Computed values

- ordered Hf0.8Zr0.2SeTe (space group P3m1): rev-vdW-DF2 calculated electronic band gap 0.00 eV
- Hf4TiPt3 (space group Cmmm): LAK (remark: doubtful: it includes the strain energy of another functional's geometry) formation energy per atom -0.77 eV/atom